* monoclinic zirconia, complex of scandium incorporated on the zirconium sublattice and an oxygen vacancy, charge 0, spin 1/2, on the O site with 3 Zr at a mean 2.09 Å, about C1 symmetry, nucleus: Zr with 6 O at 2.04 to 2.26 Å, 3.45 Å from the atom with the most spin: PBEsol on HSE06 geometries (remark: not checked against measurements) quadrupole coupling eQVzz/h of ⁹¹Zr -42.8 MHz